Q: What does optB88-vdW give for Mo3Pd2N [P4132]?
A: The density of states within about 0.4 eV of the Fermi energy is 0.565 states/eV per atom.

Task: estimate the HSE result for a neutral molybdenum-site vacancy (site 1 of 3) in Zr2TiMo3N6 [P312] (36-atom cell).
Answer: density of states within about 0.4 eV of the Fermi energy 0.229 states/eV per atom

Task: estimate the r²SCAN result for a neutral gallium-on-lanthanum antisite in La3CoGa3Ge2 [P31m] (27-atom cell).
Answer: density of states within about 0.4 eV of the Fermi energy 0.400 states/eV per atom, spin polarization around the Fermi energy 13.52 %, net spin magnetization integrated over the cell 2.151 μ_B and maximum local spin moment 1.130 μ_B

Q: What does GGA-PBEsol give for Zr3NbCu2 [P4/mmm]?
A: The density of states within about 0.4 eV of the Fermi energy is 1.124 states/eV per atom.